When TaVMn (Imma) is calculated with r2SCAN+rVV10, the volume is 13.8 Å³ per atom.

When ordered Ba0.5Sr0.5AgP (P-3m1) is calculated with r²SCAN, the volume is 24.7 Å³ per atom.

When NbTiC (P4/nmm) is calculated with PBEsol, the volume is 13.3 Å³ per atom.

When Sr2NiZnN (P4/mmm) is calculated with rev-vdW-DF2, the volume is 20.9 Å³ per atom.

When LuAu5 (F-43m) is calculated with r²SCAN, the volume is 19.1 Å³ per atom.

When ZnAlAsO (Pca2_1) is calculated with r²SCAN, the volume is 16.4 Å³ per atom.

When MnVFe10 (C2/m) is calculated with PBEsol (remark: doubtful), the volume is 10.9 Å³ per atom.

When Cs3KGaI5 (P1) is calculated with PET-MAD-S 1.6 (machine-learned potential), the volume is 52.2 Å³ per atom.

When ThCr2Si2-type SrCo2Si2 is calculated with SevenNet-0 (machine-learned potential), the volume is 16.7 Å³ per atom.

When TaCo3S4 (P-43m) is calculated with PBEsol (remark: not the ground state; doubtful: the run may have ended in a false, metastable or unconverged electronic or spin state), the volume is 18.0 Å³ per atom.

When Ti2TaAlC2 (P63mc) is calculated with MS1, the volume is 12.8 Å³ per atom.

We ran HISS on SrPtBi2 (Cmmm) and found that its volume is 29.4 Å³ per atom.